Calculated properties

Compound	Space group	System	Method	Remark	Result
TaCo3Al2	P4/mmm, tetragonal	-	DFT-HSE06	-	V/N 12.0 Å3/atom
chalcopyrite CuBSe2	I-42d	-	DFT-HSE06	-	V/N 17.0 Å3/atom
Zr3InN	Pmmm	-	mBEEF	-	DOS within ~0.2 eV of E_F 0.632 states/eV per atom
LiSr2LaSe4	P2/m, monoclinic	-	DFT-HSE06	-	bulk modulus B_0 44 GPa
P2Te5	C2/m, monoclinic	at the lattice parameters of As2Te5	r2SCAN+SOC	-	theoretical bandgap energy 0.00 eV
Pd2AgZn	P4/mmm, tetragonal	-	DFT-PBEsol	-	ρ(300 K) 2.8 μΩ-cm
TaAu5	C2/m, monoclinic	at a pressure of 6 GPa	DFT-r2SCAN	-	frequency of the lowest Γ-point optical mode (negative values denote imaginary frequencies) 42.44 cm^-1
K2SCl4Br2	I4/m	-	r2SCAN+D4	doubtful: it includes the strain energy of another functional's geometry	E_form -1.17 eV per atom
Ni2AgCuIn2	P3m1, trigonal	ε_biax = -3% in the (11-20) plane, all other strains zero	DFT-r2SCAN	-	theoretical bandgap energy 0.00 eV
CaZrGe2O7	C2	-	r2SCAN+D3(BJ)-ATM	doubtful	hole eff. mass (directional harmonic avg.) 2.151 m_e
TaW3Ru2	Cmmm, orthorhombic	-	DFT (LDA)	-	DOS within ~0.2 eV of E_F 1.064 states/eV per atom
Ba4Ga4AlSi3	I-42m	-	MACE-MPA-0 (machine-learned potential)	-	V/N 27.7 Å3/atom
Ga2NP	R3m, rhombohedral	ε_biax = -3% in the (0001) plane	DFT-HSE06	-	theoretical bandgap energy 0.00 eV
K2HOCl	P21/m, monoclinic	uniaxial [001] strain of +2%	r2SCAN+D4	-	V/N 20.9 Å3/atom
CsAlTe2	C2/c, monoclinic	-	PET-OMat-S (machine-learned potential)	-	E_form -0.86 eV per atom
PNSe	I212121	-	DFT-PBEsol	-	effective mass of electrons 0.63 m_e